Crystal, Symmetry, System, Method, Remark, Result
GaN, -, "Pt interstitial, charge +3, spin 1/2, about C1 symmetry, nucleus: Ga with 4 N at 1.82 to 2.22 Å, 1 Pt at 2.40 Å and 2 Ga at 2.63 to 2.73 Å, 2.4 Å from the atom with the most spin", HSE06, this charge is never the stable one, ⁶⁹Ga nuclear quadrupole coupling eQV_zz/h -59.2 MHz; quadrupole asymmetry parameter 0.62; site spin magnetisation (Voronoi-cell integration) -0.006 electrons; atomic s spin population ρs (PAW sphere) -0.004 electrons; local p-channel spin population (PAW-sphere projection) -0.003 electrons; d contribution to the site's PAW-sphere spin magnetisation 0.002 electrons
monoclinic ZrO2, P21/c, "Ca on Zr's site next to Ge on Zr's site, in its lowest form at each charge", HSE06, not checked against measurements, "minimum principal component of the elastic dipole tensor, charge state -2, Fermi level at the valence band maximum (positive for expansion) -4.8 eV; elastic dipole P_mid (intermediate eigenvalue, positive for outward expansion of the crystal), charge -2, EF = VBM 2.3 eV; highest principal component of the elastic dipole tensor, P_max (charge state -2, Fermi level at the valence band maximum, positive for expansion of the host) 14.4 eV"
gas-phase dissociation Zr(NMe2)2 → Zr(NMe2) + NMe2, -, -, CCSD(T)//ωB97X-D3(BJ), not checked against measurements; a ground state's spin is unsure, ΔE_diss(0 K) 3.84 eV
Si(110) slab with the remaining surface sites capped by H atoms, -, "reaction AsH2* + H* → AsH* + H2(g) (elimination from an adsorbed fragment; the group's H leaves with the other site's H) at two bonded surface atoms (Ge-AsH2 and Ge-H), A_cell = 1.25 nm²", HSE06-D3(BJ)//r2SCAN+rVV10, "its k-points omit Γ, so the gap may be too wide; the path's product lies well above the lowest", "computed thin-slab Eg including surface states after reaction and desorption of any gaseous byproduct 1.41 eV; highest occupied level of the slab relative to the vacuum level after the reaction and removal of any gaseous product -5.26 eV; post-reaction slab LUMO (vs. vacuum, any volatile product removed) -3.85 eV"
ZrCl4 adsorbed on bare GaP(110), -, "coverage 0.80 per nm², intact", r2SCAN+rVV10, -, net Bader charge of the adsorbate -0.10 e; adsorbate-induced shift of the vacuum level 0.42 eV
"ZrCp(NMe2)3 adsorbed on fluorinated β-Ga2O3(010), with 2.9 terminal F and 8.7 bridging F per nm²", -, "intact molecule, surface coverage 0.73 nm^-2", r2SCAN+rVV10, "not checked against measurements; the surface is metastable, as it has a lower form; a bond of the surface opens", "energy of adsorption, negative when adsorption is favorable -3.48 eV"
Al7BN8, Cm, "Ce substitutional on Al, ordered alloy, Wyckoff position 4b, coordinated by 4 N at an average distance of 1.90 Å", HSE06, less sure for a partly filled d or f shell; the host's gap may be too narrow; not checked against measurements, (+/0) defect level above the top of the valence band 2.68 eV; donor ionization energy (+/0) 2.37 eV
H/Si(110) (initially one H atop each surface Si) with 0.8 × 10¹⁴ cm⁻² of added HCl, -, "recoil ejection of H from the surface, 1.25 nm² slab at 0 K, outermost H launched along the outward normal, 1 bond to substrate Si", r2SCAN molecular dynamics, this method missed its lab check on differences between elements' cohesive energies, minimum recoil kinetic energy needed to escape the surface 3.77 eV; ratio of threshold recoil energy to frozen-atom removal energy 1.03
amorphous Ga-Zn mixed oxide with a molar Ga-to-Zn ratio of 2:1, -, "O atom (bonded to 2 Ga and 2 Zn at 1.89 to 2.05 Å), defect-free, melt-quenched sample 8", LAK on r2SCAN geometries, such values missed their lab check; a learned potential made the glass, oxygen-17 quadrupolar coupling C_Q -2.65 MHz
non-crystalline In–Ga–Zn oxide with [In]:[Ga]:[Zn] = 1:4:1, -, "O atom (bonded to 1 In and 2 Ga; 3.44 Å from the defect) at interstitial H (charge +1; as a hydroxyl; nearest metals Ga at 2.3 Å, In at 2.8 Å, Ga at 3.0 Å, Zn at 3.1 Å and Ga at 3.2 Å)", LAK on r2SCAN geometries, such values missed their lab check; a learned potential made the glass; includes a lasting rearrangement of the glass, oxygen-17 quadrupolar coupling C_Q 4.93 MHz
"aminated monoclinic HfO2(001), with 3.8 bridging NH2 and 3.8 bridging OH per nm², then modified (added HCl: 0.9 per nm²)", -, "recoil ejection of Cl from the surface, T = 0 K, cell area A = 1.06 nm², outward recoil ⊥ surface, Cl bound to 1 surface Hf, height −0.25 Å relative to the topmost atom", r2SCAN molecular dynamics, not checked against measurements, estimated outward kinetic energy Ek retained by the chlorine atom after ejection by a recoil of 6.439 eV 0.40 eV; estimated outward kinetic energy Ek retained by the chlorine atom after ejection by a recoil of 8.083 eV 2.06 eV
amorphous In-Zn mixed oxide with a molar In-to-Zn ratio of 1:1, -, metal with a share of the trapped electrons at an O vacancy (charge 0), LAK ΔSCF on r2SCAN geometries, not checked against measurements; a learned potential made the glass; some sites may ionize in a larger cell; some sites include a lasting rearrangement of the glass, "average Zn 2p binding energy shift for 10 sites occupied by Zn, with respect to the Zn average in the defect-free film 0.15 eV; ΔEB(Zn 2p) relative to the Zn average in the defect-free film (minimum of 10 Zn sites) -0.17 eV; XPS binding-energy shift of Zn 2p from the zinc average in the defect-free film (highest value among 10 sites where the probed atom is Zn) 0.45 eV; 1σ spread of the Zn 2p core-level binding-energy shift over 10 sites where that atom is Zn 0.21 eV"